First-principles data

| formula | case | theory | remark | E$_{act}$ (adsorbed reactants → TS) [eV] |
|---|---|---|---|---|
| α-cristobalite SiO2(101) with 4.9 single silanols per nm² | reaction O-W(NtBu)2(NMe2)* + H → O-W(NtBu)2* + HNMe2 (ligand's removal by a hydrogen atom; following O-H* + W(NtBu)2(NMe2)2 → O-W(NtBu)2(NMe2)* + HNMe2; the grafted W is bonded to one O of the surface), 1.63 nm² cell | r2SCAN+rVV10 | not checked against measurements; the surface has already gained unpaired spins | 0.50 |